Calculated properties

compound & space group & theory & formation energy per atom [eV atom⁻¹] \\
\hline
Sn2Ge & C2/m & r2SCAN & 0.03 \\
orthorhombic Co₂CuGe₃ & Pnma, orthorhombic & r2SCAN & -0.01 \\